With HSE06 on r2SCAN geometries, we obtain for β-Ga2O3 (C2/m) with Ce on 4.17% of the Ga sites (1.6×10²¹ cm⁻³) (periodic array of neutral dopants, site beside 6 O, at the undoped r2SCAN lattice, site symmetry m, no spin-orbit coupling) (remark: not checked against measurements) a calculated mean energy of the lowest majority-spin impurity band in the gap (above the valence band edge) of 0.11 eV, a calculated bottom of the lowest majority-spin impurity band in the gap (above the valence band edge) of 0.04 eV, a calculated top of the lowest majority-spin impurity band in the gap (above the valence band edge) of 0.13 eV, a fractional occupation of the lowest-energy majority-spin impurity band in the gap of 100 %, a share on Ce of the lowest majority-spin impurity band in the gap of 7.0 % and a share on Ce's neighbors of the lowest majority-spin impurity band in the gap of 52 %.
Calculations on β-Ga2O3 (C2/m) with Mo on 1.67% of the Ga sites (6.3×10²⁰ cm⁻³) (periodic array of neutral dopants, site beside 6 O, at the undoped r2SCAN lattice, no spin-orbit coupling) with TASK on r2SCAN geometries (remark: not checked against measurements) yield a calculated mean energy of the lowest majority-spin impurity band in the gap (above the valence band edge) of 2.46 eV, a calculated bottom of the lowest majority-spin impurity band in the gap (above the valence band edge) of 2.46 eV, a calculated top of the lowest majority-spin impurity band in the gap (above the valence band edge) of 2.46 eV, a fractional occupation of the lowest-energy majority-spin impurity band in the gap of 100 %, a share on Mo of the lowest majority-spin impurity band in the gap of 82 % and a share on Mo's neighbors of the lowest majority-spin impurity band in the gap of 10 %.
With r2SCAN, we obtain for 4H-SiC (P63mc) doped with gallium to 1.3×10²¹ cm⁻³ (2.78% of the carbon sites) (neutral dopant in a periodic supercell, hexagonal site with 4 Si neighbors, undoped r2SCAN lattice parameters, 3m site symmetry, without SOC) (remark: not checked against measurements; another form is close in energy, and other methods may prefer it; the valence band edge is ill-defined) a calculated mean energy of the lowest majority-spin impurity band in the gap (above the valence band edge) of 0.39 eV, a calculated bottom of the lowest majority-spin impurity band in the gap (above the valence band edge) of 0.11 eV, a calculated top of the lowest majority-spin impurity band in the gap (above the valence band edge) of 0.55 eV, a fractional occupation of the lowest-energy majority-spin impurity band in the gap of 100 %, a share on Ga of the lowest majority-spin impurity band in the gap of 31 % and a share on Ga's neighbors of the lowest majority-spin impurity band in the gap of 26 %.
Calculations on Ga-doped 3C-SiC (F-43m) with 3.7% of the C sites substituted (1.8×10²¹ cm⁻³) (periodically repeated neutral dopants, lattice constants fixed at the undoped r2SCAN values, no SOC) with HSE06 on r2SCAN geometries (remark: not checked against measurements; the valence band edge is ill-defined) yield a calculated mean energy of the lowest majority-spin impurity band in the gap (above the valence band edge) of 0.12 eV, a calculated bottom of the lowest majority-spin impurity band in the gap (above the valence band edge) of -0.13 eV, a calculated top of the lowest majority-spin impurity band in the gap (above the valence band edge) of 1.46 eV, a fractional occupation of the lowest-energy majority-spin impurity band in the gap of 100 %, a share on Ga of the lowest majority-spin impurity band in the gap of 36 % and a share on Ga's neighbors of the lowest majority-spin impurity band in the gap of 30 %.
Calculations on 4H-SiC (P63mc) doped with antimony to 3.0×10²¹ cm⁻³ (6.25% of the carbon sites) (neutral dopant in a periodic supercell, hexagonal site with 4 Si neighbors, undoped r2SCAN lattice parameters, 3m site symmetry, without SOC) with LAK on r2SCAN geometries (remark: not checked against measurements; another form is close in energy, and other methods may prefer it; the valence band edge is ill-defined) yield a calculated mean energy of the lowest majority-spin impurity band in the gap (above the valence band edge) of 0.22 eV, a calculated bottom of the lowest majority-spin impurity band in the gap (above the valence band edge) of -0.20 eV, a calculated top of the lowest majority-spin impurity band in the gap (above the valence band edge) of 0.99 eV, a fractional occupation of the lowest-energy majority-spin impurity band in the gap of 100 %, a share on Sb of the lowest majority-spin impurity band in the gap of 35 % and a share on Sb's neighbors of the lowest majority-spin impurity band in the gap of 17 %.
With r2SCAN, we obtain for 3C-SiC (F-43m) with Al on 1.56% of the C sites (7.6×10²⁰ cm⁻³) (periodic array of neutral dopants, at the undoped r2SCAN lattice, no spin-orbit coupling) (remark: not checked against measurements) a calculated mean energy of the lowest majority-spin impurity band in the gap (above the valence band edge) of 0.83 eV, a calculated bottom of the lowest majority-spin impurity band in the gap (above the valence band edge) of 0.67 eV, a calculated top of the lowest majority-spin impurity band in the gap (above the valence band edge) of 1.28 eV, a fractional occupation of the lowest-energy majority-spin impurity band in the gap of 100 %, a share on Al of the lowest majority-spin impurity band in the gap of 20 % and a share on Al's neighbors of the lowest majority-spin impurity band in the gap of 31 %.
Calculations on 4H-SiC (P63mc) doped with indium to 3.0×10²¹ cm⁻³ (6.25% of the carbon sites) (neutral dopant in a periodic supercell, hexagonal site with 4 Si neighbors, undoped r2SCAN lattice parameters, 3m site symmetry, without SOC) with LAK on r2SCAN geometries (remark: not checked against measurements; another form is close in energy, and other methods may prefer it) yield a calculated mean energy of the lowest majority-spin impurity band in the gap (above the valence band edge) of 0.40 eV, a calculated bottom of the lowest majority-spin impurity band in the gap (above the valence band edge) of -0.03 eV, a calculated top of the lowest majority-spin impurity band in the gap (above the valence band edge) of 0.75 eV, a fractional occupation of the lowest-energy majority-spin impurity band in the gap of 100 %, a share on In of the lowest majority-spin impurity band in the gap of 19 % and a share on In's neighbors of the lowest majority-spin impurity band in the gap of 28 %.
With TASK on r2SCAN geometries, we obtain for β-Ga2O3 (C2/m) with Mo on 8.33% of the Ga sites (3.2×10²¹ cm⁻³) (periodic array of neutral dopants, site beside 6 O, at the undoped r2SCAN lattice, no spin-orbit coupling) (remark: not checked against measurements) a calculated mean energy of the lowest majority-spin impurity band in the gap (above the valence band edge) of 2.54 eV, a calculated bottom of the lowest majority-spin impurity band in the gap (above the valence band edge) of 2.40 eV, a calculated top of the lowest majority-spin impurity band in the gap (above the valence band edge) of 2.65 eV, a fractional occupation of the lowest-energy majority-spin impurity band in the gap of 100 %, a share on Mo of the lowest majority-spin impurity band in the gap of 82 % and a share on Mo's neighbors of the lowest majority-spin impurity band in the gap of 10 %.